{"formula": "amorphous In-Ga oxide (In:Ga = 1:5)", "case": "O atom (bonded to 3 Ga at 1.81 to 1.98 Å) (the higher in coupling of 2 such), defect-free, quenched sample 2", "xc": "LAK on r²SCAN geometries", "remark": "such values missed their lab check; a learned potential made the glass", "nuclear quadrupole coupling constant C_Q of ¹⁷O [MHz]": 3.35}
{"formula": "rutile germanium dioxide", "case": "Hf_Ge, uncharged", "xc": "r2SCAN", "on-site force constant of Hf along the softest direction [eV/Å²]": 19.4, "on-site force constant of Hf along the intermediate principal axis [eV/Å²]": 29.1, "Hf self-force constant along the stiffest principal axis [eV/Å²]": 38.9}
{"formula": "polar o-HfO2 co-doped on the cation sublattice with Gd (12.5%) and Ta (12.5%)", "case": "σ = 0, Hf24Gd4Ta4O64 SQS (one configuration), homogeneous P reversal through Pbcm, O anions traversing the metal planes", "xc": "HSE06 on r²SCAN+rVV10 geometries", "remark": "not checked against measurements", "polarization reversal barrier [meV per formula unit]": 167.8}
{"formula": "HZO (HfZrO4)", "sg": "Pc", "case": "Ga_Hf, net magnetization 2 μB (q = +1), 1 μB (q = 0), metastable geometry for q = 0", "xc": "HISS", "remark": "the same atoms are lower as another defect; such values missed their lab check", "Franck–Condon relaxation energy in charge state +1 after a vertical transition from charge state 0 [eV]": 1.39, "S (q = +1, from the q = 0 geometry)": 44, "effective phonon energy ħΩ in charge state +1, along the +1/0 configuration coordinate [meV]": 28, "Franck–Condon relaxation energy in charge state 0 after a vertical transition from charge state +1 [eV]": 1.40, "S (q = 0, from the q = +1 geometry)": 44, "effective phonon energy ħΩ in charge state 0, along the +1/0 configuration coordinate [meV]": 28}
{"formula": "an isolated pair of neutral Cu and Pb atoms", "case": "lowest electronic state found, classical scattering by the repulsive part of the potential, by centre-of-mass energy", "xc": "scalar-relativistic LDA", "remark": "not checked against measurements", "momentum-transfer cross section at 100 eV [Å²]": 4.68, "momentum-transfer cross section at 300 eV [Å²]": 3.06, "momentum-transfer cross section at 1000 eV [Å²]": 1.72, "momentum-transfer cross section at 3000 eV [Å²]": 0.957}
{"formula": "an O vacancy near the interface of amorphous HfO2 on amorphous InGa3Zn2O8", "case": "0.2 Å into the amorphous HfO2 from interface 1, at a site bonded to 2 Hf + 1 In", "xc": "r2SCAN", "remark": "one site in one model; shallow levels aren't counted; includes a wider rearrangement of the stack; a lower structure may be missing", "Fermi-level-independent charge state in the band gap of amorphous InGa3Zn2O8 [e]": 2}
{"formula": "clean tungsten (110) surface", "case": "inhibitor layer of butylamine (bound by BuNH2 → C4H10N* + ½ H2), 1.48 nm² supercell", "xc": "rev-vdW-DF2//r²SCAN+rVV10", "remark": "r2SCAN+rVV10 missed its lab check on layers' densities and losses; this form may be reached only by further steps", "differential adsorption reaction energy per molecule, 4 → 4.7 molecules/nm² (negative = exothermic) [eV]": -1.28, "differential adsorption reaction energy per molecule, 4.7 → 5.4 molecules/nm² (negative = exothermic) [eV]": -1.36, "differential adsorption reaction energy per molecule, 5.4 → 6.1 molecules/nm² (negative = exothermic) [eV]": -0.74, "differential adsorption reaction energy per molecule, 6.1 → 6.7 molecules/nm² (negative = exothermic) [eV]": 1.41}
{"formula": "intermediate of the gas-phase silylation Rh(acac)(cod) + Si2H6 → Rh(SiH3)(cod) + SiH3OC(CH3)(CHC(CH3)(O))", "case": "singlet, whose only reacting bonds are the old Rh-O and the new Rh-Si; acac: acetylacetonate, cod: 1,5-cyclooctadiene", "xc": "ωB97X-D3(BJ)", "Si–O distance (bond formed in the reaction) [Å]": 2.72, "Mayer bond order for the silicon–oxygen bond established in the course of the reaction": 0.03}
{"formula": "magnesium-doped tetragonal Hf0.5Zr0.5O2 (space group P42/nmc) with Mg on 3.12% of its cation sites and compensating vacancies on 1.56% of its O sites", "case": "on a (001) polar-phase template at 0% epitaxial strain, in its own energetically favored orientation, one Zr16Hf15MgO63 quasirandom configuration", "xc": "PBEsol", "remark": "the same calculation in r2SCAN+rVV10 missed its lab check", "ΔE relative to the polar Pca2_1 film [meV per formula unit]": 41.8}
{"formula": "electron-impact ion-pair formation from gas-phase PtOCl2 giving PtOCl⁺ and Cl⁻", "xc": "ωB97M-V//ωB97X-D3(BJ)", "remark": "not checked against measurements; a ground state's spin is unsure", "thermochemical threshold Eth(0 K) [eV]": 9.02}
{"formula": "rutile titanium dioxide", "sg": "P4_2/mnm", "case": "Al_Ti-V_O associate, +2 charge state, S = 1/2, symmetry close to C1", "xc": "DD-PBE0 on HSE06 geometries", "combined contribution of all aluminum atoms to the net spin magnetisation [electrons]": -0.01, "combined contribution of all oxygen atoms to the net spin magnetisation [electrons]": 1.05, "combined contribution of all titanium atoms to the net spin magnetisation [electrons]": -0.04}
{"formula": "threefold-coordinated Ge atom with one dangling bond and three Ge neighbours, near the interface between GeO2 and Ge(001)", "case": "0.9 Å into the Ge from interface 1, total charge 0, reaction: Ge• + H2 → Ge-H + H", "xc": "HISS + transition-state theory with a kT/h prefactor", "remark": "one path at one site in one model; not checked against measurements", "log10(kf/s⁻¹) with zero-point energy correction at 125 °C": -3.0, "log10(kf/s⁻¹) with zero-point energy correction at 400 °C": 3.7}